First-principles data

Q: What does ωB97M-V//r2SCAN+rVV10 give for the reaction [CO2]H* + RuO4 → [CO2]ORuO2(OH)* at a full inhibitor layer of HCOOH (bound by HCOOH + OH* → CHO2* + H2O; 1.4 per nm²), less one molecule per cell, on methylated a-SiO2 representing SiOCH, with surface densities of 2.8 nm⁻² for Si-CH3 and 1.4 nm⁻² for OH (1.45 nm² of surface per supercell) (remark: not checked against measurements; one patch of a glass that a learned potential made; the slab may have a lower form)?
A: The transition-state level, with the zero of energy at the separated reactants is 0.64 eV, the energy barrier with respect to the adsorbed state is 1.20 eV and the reaction energy from the separated reactants to the adsorbed products is -3.20 eV.

Task: estimate the r2SCAN+rVV10 result for an adsorbed O adatom on a free-standing pentagonal PdSe2 sheet one layer thick (remark: not checked against measurements).
Answer: neutral defect formation energy referenced to O2 gas -0.36 eV

Task: estimate the scalar-relativistic Hartree-Fock result for the La + Os system (two neutral atoms in free space) (lowest-energy electronic solution found, head-on encounter, energy as E_CM) (remark: not checked against measurements).
Answer: r_min(E = 1000 eV) 0.768 Å and r_min(E = 3000 eV) 0.567 Å

Task: estimate the r2SCAN result for substitutional La on the Hf site in the W(110)/m-HfO2(010)/W(110) metal–insulator–metal stack (distance to the outermost electrode plane 10.5 Å, interface 1, in HfO2 (monoclinic), coordination 7 O, sheet density 9.4×10¹³ cm⁻²) (remark: one site in one model; not checked against measurements).
Answer: E^f(E_F = E_F,electrode) with μ_La from dhcp La and μ_Hf from hcp Hf 1.18 eV

Q: What does transition-state theory on r2SCAN-D4//PBE0-D3(BJ) give for the gas-phase reaction V(NtBu)(NMe2)3 → V(NtBu)H(NMe2)2 + MeN=CH2 (remark: not checked against measurements)?
A: The log10(k∞/s⁻¹) at 200 °C is -8.5, the log10(k∞/s⁻¹) at 300 °C is -4.7 and the log10(k∞/s⁻¹) at 400 °C is -2.1.

Q: What does a collision-limit estimate on PBE0-D3(BJ) give for the gas-phase reaction WCl5(NMe2) → WCl4(NMe2) + Cl (remark: not checked against measurements)?
A: The log10 of an upper bound on the high-pressure rate constant in s⁻¹ at 200 °C is -7.1, the log10 of an upper bound on the high-pressure rate constant in s⁻¹ at 300 °C is -2.8 and the log10 of an upper bound on the high-pressure rate constant in s⁻¹ at 400 °C is 0.1.

Task: estimate the HSE06 (relaxed in HSE06) result for interstitial H in amorphous In-Ga-Zn oxide (In:Ga:Zn = 1:3:6) (154-atom sample no. 2) (remark: a learned potential made the glass; not checked against measurements; the RPA puts such levels lower in energy).
Answer: (+1/-1) transition level below the conduction band minimum (most stable site for each charge state, hydride only for charge -1) -0.61 eV and depth of the thermodynamic transition level ε(+1/-1) below the CBM, using the most stable site for each charge -0.38 eV

Q: What does PBEsol on r2SCAN+rVV10 geometries give for a free-standing rutile (P42/mnm) TiO2(001) slab with 10 cation layers (clean film held at -2% biaxial lattice strain) (remark: not checked against measurements; these methods wrongly put other TiO2 phases below rutile)?
A: The energy relative to the bulk rutile (P42/mnm) phase without strain is 362.0 meV per cation and the energy of the equally strained crystal that it was cut from relative to the bulk rutile (P42/mnm) phase without strain is 34.4 meV per cation.

Task: estimate the rev-vdW-DF2 result for phosphorus substituting for a single silicon atom 3.1 Å beneath the nickel-terminated (100) surface of delta-Ni2Si (lattice parameters b < a < c) (remark: this method missed its lab check on pure metals; the clean slab may be magnetic).
Answer: substitution energy E_sub with PH3 gas minus 3/2 H2 as the P reservoir and solid Si as the Si reservoir -0.10 eV

Task: estimate the LDA result for tetragonal (P42/nmc) Hf0.5Zr0.5O2 with Al on 3.12% of the cation sites, Sc on 3.12% of the cation sites and compensating vacancies on 1.56% of the O sites (stress-free, one quasi-random Hf15Zr15AlScO63 cell) (remark: the same calculation in r2SCAN+rVV10 missed its lab check; the tetragonal cell is distorted, and is tetragonal only on average).
Answer: ε_r^S (static, mean) 38.2, smallest principal static relative permittivity, strain-clamped 21.7, intermediate principal value of the clamped static dielectric tensor 38.1 and greatest principal value of the static relative permittivity tensor at zero strain change 54.7

Task: estimate the r2SCAN+rVV10//rev-vdW-DF2 result for the elementary step CH3C(C)(CH3)NH2* + * → CH3C(C)CH3* + NH2* on Ir(111) (remark: the same calculation in rev-vdW-DF2 missed its lab check).
Answer: E_a from the adsorbed reactant 1.09 eV

Q: What does PBEsol on r2SCAN geometries give for Ru on Ta's site in amorphous Ta36Si14N50 (mean over sites) (remark: not checked against measurements; a learned potential made the glass; only 1 site gave a value)?
A: The substitutional defect formation energy (bulk Ru and bulk Ta reservoirs) is 0.97 eV.

Q: What does r2SCAN+rVV10//rev-vdW-DF2 give for the reaction TiCpCl3* → Ti(cyclo[CCHCHCHCH])Cl3* + H* on Si-terminated C54-TiSi2(111) precovered with 8.8 Cl per nm² (slab area 1.36 × 10⁻¹⁴ cm² per cell) (remark: the same calculation in rev-vdW-DF2 missed its lab check on clean surfaces' barriers; the barrier may be too high, as the path starts above the reactants' lowest state; the surface itself rearranges; counts from the reactant's rearranged layer; the top may be too high, as its layer is in a higher form than the reactant's; the search may have missed a lower arrangement of the layer; may include a further rebuilding of the surface)?
A: The apparent activation barrier, referenced to the gas-phase reactant is 2.12 eV and the ΔΔE_TS (covered − clean, each vs. gas phase) is 1.69 eV.

Task: estimate the DD-RSH-CAM result for Si-site K in 4H-silicon carbide (P6_3mc, No. 186) (at the 2a Wyckoff position with 4 C nearest neighbours, average distance 1.88 Å).
Answer: emission linewidth at 300 K for hole capture by the -1 charge state 0.33 eV

Task: estimate the ωB97M-V/C-PCM//B3LYP-D4 with no outer waters and a literature proton hydration energy result for the aqueous equilibrium [Ir(OH)(H2O)5]²⁺ ⇌ [Ir(OH)2(H2O)4]⁺ + H⁺ (remark: the same calculation in ωB97M-V/SMD missed its lab check).
Answer: −log₁₀ K_a (T = 25 °C) -3.8

Task: estimate the r2SCAN+rVV10 result for the band of the antisymmetric N-H stretch of weakly hydrogen-bonded NH2 bonded to Al (3 modes per cell) at the reacting site before the step N-H* + Hf(NEtMe)4 → N-Hf(NEtMe)3* + HNEtMe on NH2/H-terminated AlN(10-10) (one NH2 on each surface Al, one H on each surface N) (computational cell 0.9 nm² in area) (remark: not checked against measurements).
Answer: infrared band strength per cell for out-of-plane polarisation 1.0 km/mol

Task: estimate the r2SCAN+rVV10 result for SiMe3(NHSiMe3) adsorbed on fluorinated monoclinic ZrO2(-111), with 18.0 F per nm² (molecular adsorbate, areal density 0.75 nm⁻²) (remark: the surface is metastable, as it has a lower form; a bond of the surface opens).
Answer: distortion energy of the surface on adsorption 1.62 eV, adsorbate deformation energy 0.78 eV, interaction energy between the deformed adsorbate and the deformed surface -3.24 eV and change in nonlocal dispersion energy on adsorption -0.48 eV

Q: What does RPBE on r2SCAN+rVV10 geometries give for one Zr atom on suspended graphene with a H-saturated double vacancy, each of its 4 edge atoms bearing one H (remark: not checked against measurements; leaving the opening costs more; a lower state that displaces an atom of the sheet isn't counted)?
A: The barrier to cross the sheet from its most stable binding site is 1.50 eV.

Task: estimate the r2SCAN ΔSCF on r2SCAN+rVV10 geometries result for a surface Ti atom (bonded to 5 N, and to Cl of the adsorbate; 0.1 Å below the adsorbate-free surface's top heavy atom; one of 3 alike) beside the adsorbed product of the step HfCl4 → HfCl3* + Cl* on clean (100)-oriented TiN surface (surface coverage 0.86 nm⁻²) (remark: its lab check passed, but had no case like this; the program warned about the relaxation's electronic state; the product may have lower forms).
Answer: Ti 2p3/2 CLS relative to the substrate component 0.01 eV, initial-state Ti 2p3/2 chemical shift referenced to the substrate signal 0.08 eV and final-state contribution to the Ti 2p3/2 core-level shift relative to the substrate peak -0.07 eV

Q: What does rev-vdW-DF2 give for the reaction Al(Me-amd)(CH3)* → Al(Me-amd)* + CH3* on Rh(111) (Me-amd: N,N'-dimethylacetamidinate) (remark: this method missed its lab check; no saddle, as the path falls straight to the products)?
A: The E_a along the proposed path (from the adsorbed reactant) is 0.70 eV.

Q: What does PBEsol give for a substitutional Mn dopant in bcc tungsten (remark: a doubtful electronic state; this method missed its lab check)?
A: The formation energy change ΔE_form for a -1.5% hydrostatic change in cell volume is -112 meV, the formation energy change ΔE_form for a +1.5% hydrostatic change in cell volume is 100 meV, the change in defect formation energy at -2% biaxial strain in the (110) plane is -208 meV, the change in defect formation energy at +2% biaxial strain in the (110) plane is 125 meV, the change in defect formation energy at -1% strain under uniaxial stress along [100] is -38 meV and the change in defect formation energy at +1% strain under uniaxial stress along [100] is 26 meV.

Task: estimate the CCSD(T)//ωB97X-D3(BJ) result for gaseous B(NH2)2 (name: diamidoboron) (remark: not checked against measurements).
Answer: vertical ionization potential 7.80 eV, IE_ad 5.83 eV, AEA 0.16 eV and vertical detachment energy of the anion 0.33 eV

Q: What does r2SCAN-D4//ωB97X-D3(BJ) give for the gas-phase dissociative electron attachment e⁻ + Ge(NMe2)2 → Ge(NMe2)⁻ + NMe2 (remark: not checked against measurements; a ground state's spin is unsure)?
A: The thermodynamic threshold energy at 0 K is 2.24 eV.

Q: What does RPBE on rescaled r2SCAN geometries give for an additional O atom in a-Ru72B28 (mean over cells, most stable site half filled in equilibrium with ideal triplet O2 gas) (remark: not checked against measurements; a learned potential made the glass)?
A: The log₁₀[p_gas(25 °C)/bar] is 3.8, the log₁₀[p_gas(100 °C)/bar] is 5.0 and the log₁₀[p_gas(400 °C)/bar] is 7.0.